Simulation summary

1. Li2TaNbO6 (C2), +1% uniaxial strain along [010], other dimensions held: HSE06@PBE calculated min. direct gap 5.866 eV
2. HgMnO₄Pb₂ (P4/mmm, No. 123), pressure: 7.5 GPa: mBJ magnetization M 0.00 μB/atom